Within r²SCAN molecular dynamics, the recoil ejection of Br from the surface of initially bare amorphous HfO2, then modified (added HBr: 7.5 per nm²) (kick along the outward normal to the Br atom, which has no covalent bonds to the surface and lies 2.23 Å below the highest atom, 1.19 nm² cell at 0 K, one trajectory after a recoil of 5.44 eV) (remark: a learned potential made the glass) is found to have a normal translational energy En of Br at time 14.8 fs of 5.11 eV, a normal translational energy En of Br at time 29.8 fs of 4.53 eV, a normal translational energy En of Br at time 44.8 fs of 3.97 eV, a normal translational energy En of Br at time 61.3 fs of 3.41 eV, a normal translational energy En of Br at time 79.3 fs of 2.93 eV and a normal translational energy En of Br at time 98.8 fs of 2.53 eV.